DFT results

formula; space group; functional; formation energy from the elements [eV/atom]
HfSe2; No. 166; rev-vdW-DF2; -1.34